DFT results

When SiH3 adsorbed on bare Co(0001) (coverage 1.19 per nm², intact) is calculated with r2SCAN+rVV10, the shortest adsorbate–surface Si–Co distance is 2.25 Å, the shortest adsorbate–surface H–Co distance is 1.63 Å and the largest adsorption-induced change in Si-H bond length is 0.206 Å.

We ran rev-vdW-DF2 on SiCl adsorbed on CoSi$_2$(110) exposing both Co and Si atoms and found that its shortest Si-Co distance (adsorbate Si, surface Co) is 2.54 Å, its shortest Si(adsorbate)–Si(surface) bond length is 2.60 Å and its Si–Cl bond length in the adsorbate is 2.08 Å.

When SiH2Cl2 adsorbed on Co/Si-terminated CoSi(100) is calculated with rev-vdW-DF2 (remark: some starts fell apart, so it may be short-lived), the shortest Si-Co distance (adsorbate Si, surface Co) is 2.21 Å, the shortest H-Co distance (adsorbate H, surface Co) is 1.52 Å, the shortest Cl-Co distance (adsorbate Cl, surface Co) is 2.35 Å, the r$_{max}$(Cl–Si), adsorbate-internal bonds is 2.28 Å and the r$_{max}$(Si–H), adsorbate-internal bonds is 1.88 Å.